First-principles data

* individual germanium atom on otherwise adsorbate-free W2N(001) with a tetragonal β-Mo2N-type lattice: transition-state theory on r²SCAN+rVV10 with rev-vdW-DF2's prefactor (remark: this method missed its lab check on barriers; the slab's magnetism may be an artefact; the surface is metastable, as it has a lower form) hop frequency per pathway in the easiest direction at 25 °C 4.9e-14 s⁻¹, hop frequency per pathway in the easiest direction at 100 °C 8.1e-09 s⁻¹, hop frequency per pathway in the easiest direction at 250 °C 0.0071 s⁻¹, hop frequency per pathway in the easiest direction at 400 °C 14 s⁻¹
* breakdown of RhCl(PF3)2* into RhCl(PF3)* and PF3* on an Rh(211) surface carrying a preadsorbed Al layer of 5.6 atoms per nm², cell cross-section 1.78 nm^2: harmonic transition-state theory on optB88-vdW//rev-vdW-DF2 (remark: the same calculation in rev-vdW-DF2 missed its lab check on clean surfaces' barriers; may be too fast, as any rise to the separated fragments isn't counted) log10 γ at 300 °C, γ = reaction probability per gas-surface collision 0.0
* lone Y ad-atom on Ta(110): transition-state theory on r²SCAN+rVV10 (remark: this method missed its lab check on barriers) hop frequency per pathway in the easiest direction at 25 °C 5.1e+10 s⁻¹
* galena (lead sulfide) (Fm-3m), Al_{i} defect: DD-RSH-CAM + a hydrogenic model with r²SCAN's band mass (remark: a lower state may be missing; spin-orbit coupling matters here, and is left out; this method missed its lab check) (+2/+3) CTL above the VBM 0.59 eV, (+2/+3) CTL below the CBM 0.00 eV, (+1/+2) CTL above the VBM 0.59 eV, (+1/+2) CTL below the CBM 0.00 eV, (0/+1) CTL above the VBM 0.59 eV, (0/+1) CTL below the CBM 0.00 eV
* parallel bilayer of CdI2-type ZnI2 with its upper layer shifted 5/6 of the cell's long diagonal from AbC CaB stacking, ABC notation read from the bottom, anion planes capitalized, AbC AbC reached at 1/3: r²SCAN+rVV10 (remark: not checked against measurements) stacking energy relative to AbC AbC 41.33 meV per unit cell, vertical distance between the nearest atomic planes of adjacent layers 3.939 Å
* the aqueous cleavage of the Si-N bond of Si(NH2)2(OH)-NHSiH3 (a cluster model of silicon nitride) by water (helped by H2SO4), 3 further explicit waters, etchant at 1 mol/L, its parts already together, associative path: ωB97M-V/C-PCM//B3LYP-D4 (remark: this method missed its lab check) TS4 Gibbs energy ΔG referenced to the separate reactants at 25 °C (transfer of hydrogen) -51.3 kJ/mol, ΔG for forming the fourth intermediate, an adduct, from the isolated reactants at 25 °C -62.2 kJ/mol
* transition state of the gas-phase oxidative addition Mo(EtCp)2 + NH3 → MoH(EtCp)2(NH2), along the triplet reaction path: ωB97X-D3(BJ) breaking nitrogen–hydrogen bond distance 1.41 Å, Mayer bond order for the N-H bond being cleaved 0.39, d(Mo–N) of the forming bond 2.11 Å, Mayer bond order between the bond-forming Mo and N atoms 0.52, d(Mo–H) of the forming bond 1.73 Å, Mayer bond order between the bond-forming Mo and H atoms 0.56
* 2 added H at a regular Ge-Ge bond near the nitridated GeO2/Ge(001) interface, d_int = 1.1 Å (in Ge, from interface #2): r²SCAN (remark: one site in one model; not checked against measurements) E_bind(2 H) referenced to free atoms, positive for binding, q = 0 for both initial and final states 4.14 eV, energy to remove 2 H atoms to the free-atom limit, Fermi level at the top of the Ge valence band 4.14 eV, binding energy w.r.t. 2 gas-phase H atoms (positive when bound), mid-gap Fermi level of Ge 4.14 eV, dissociation energy into 2 free H atoms, Fermi level at the CBM of Ge 4.14 eV